When CuCrZrSe4 (P4122) is calculated with r2SCAN, the shear modulus is 30 GPa and the Young's modulus is 80 GPa. When SnCoF₆ (R3̄) is calculated with r2SCAN+U, the shear modulus is 26 GPa and the Young's modulus is 59 GPa. When Ta₃SiTe₆ (Pnma) is calculated with r2SCAN+rVV10, the shear modulus is 27 GPa and the Young's modulus is 66 GPa. We ran r2SCAN+rVV10 on paraelectric SbSI and found that its shear modulus is 12 GPa and its Young's modulus is 31 GPa. We ran r2SCAN on Ti₂Li₆O₇ (C2/c) and found that its shear modulus is 84 GPa and its Young's modulus is 205 GPa. We ran PBEsol on AlCo₃Fe₂ (P3̄m1) and found that its shear modulus is 109 GPa and its Young's modulus is 278 GPa. We ran r2SCAN+rVV10 on Co₂Na₄Cs₂O₅ (P4₂/mnm) and found that its shear modulus is 20 GPa and its Young's modulus is 53 GPa. We ran r2SCAN on BaZnBO₃F (P6̄) and found that its shear modulus is 32 GPa and its Young's modulus is 86 GPa. When Mo₂V₃B₆ (Cmmm) is calculated with r2SCAN, the shear modulus is 236 GPa and the Young's modulus is 564 GPa. We ran r2SCAN on NiMg₃ (P4₂/mnm) and found that its shear modulus is 23 GPa and its Young's modulus is 61 GPa. We ran r2SCAN on BaSr₂As₂O₈ (R3̄m) and found that its shear modulus is 42 GPa and its Young's modulus is 108 GPa. We ran r2SCAN+U+rVV10 on V₃BaO₈ (P2₁/m) and found that its shear modulus is 33 GPa and its Young's modulus is 87 GPa. We ran r2SCAN+U+rVV10 on Fe₃(PO₄)₂·8H₂O (C2/m) and found that its shear modulus is 27 GPa and its Young's modulus is 70 GPa. When PbAl2O(BO3)2 (R32) is calculated with r2SCAN, the shear modulus is 29 GPa and the Young's modulus is 80 GPa. We ran r2SCAN on Co3C (Pnma) and found that its shear modulus is 72 GPa and its Young's modulus is 198 GPa. We ran r2SCAN on Pt₂NiCo (P4/mmm) and found that its shear modulus is 104 GPa and its Young's modulus is 271 GPa. We ran r2SCAN on Ag₂GeTeS₂ (Cmc2₁) and found that its shear modulus is 14 GPa and its Young's modulus is 40 GPa. When Fe3Ga3Si2 (P-1) is calculated with r2SCAN, the shear modulus is 64 GPa and the Young's modulus is 165 GPa. When NiTaSi (Pnma) is calculated with r2SCAN, the shear modulus is 108 GPa and the Young's modulus is 282 GPa. We ran r2SCAN on Li₃K₃P₂ (P3m1) and found that its shear modulus is 11 GPa and its Young's modulus is 27 GPa. When Sn₇Co₅ (I4mm) is calculated with r2SCAN, the shear modulus is 65 GPa and the Young's modulus is 161 GPa. When RbScTe2 (R-3m) is calculated with r2SCAN, the shear modulus is 20 GPa and the Young's modulus is 49 GPa. We ran r2SCAN on MoNaO₃F (P2₁/m) and found that its shear modulus is 26 GPa and its Young's modulus is 67 GPa. When fcc Pb is calculated with r2SCAN, the shear modulus is 11 GPa and the Young's modulus is 29 GPa. As measured, it has a shear modulus of 5.4 GPa (approximate) and a Young's modulus of 15.7 GPa (293 K). We ran r2SCAN on Mo₆CsTe₇ (R3̄) and found that its shear modulus is 10 GPa and its Young's modulus is 26 GPa. When Mo₄N₃ (P6₃/mmc) is calculated with r2SCAN, the shear modulus is 161 GPa and the Young's modulus is 420 GPa. We ran r2SCAN on As₄Se₄ (P2₁/c) and found that its shear modulus is 5 GPa and its Young's modulus is 12 GPa. As measured, As4Se4 (amorphous) has a Young's modulus of 12.96 GPa. We ran r2SCAN+U on VNbO₄ (P2₁/c) and found that its shear modulus is 102 GPa and its Young's modulus is 264 GPa. We ran r2SCAN on Ga2Al4O9 (P-3c1) and found that its shear modulus is 140 GPa and its Young's modulus is 354 GPa. When PtIrLuSi₂ (P4/nmm) is calculated with r2SCAN, the shear modulus is 74 GPa and the Young's modulus is 197 GPa. We ran r2SCAN+rVV10 on AlInSb₂ (I4̄2d) and found that its shear modulus is 27 GPa and its Young's modulus is 69 GPa. We ran r2SCAN on ZrSr₆O₈ (Fm3̄m) and found that its shear modulus is 59 GPa and its Young's modulus is 145 GPa.